Crystal & Symmetry & Case & Theory & Theoretical widest gap near the Fermi level [eV] & Theoretical gap between filled and empty levels [eV] \\
\hline
Ga1 In1 S1 Se1 & #12 & phosphorus-for-sulfur substitution (PS), 1 out of 6 & rVV10 & 0.621 & 0.000 \\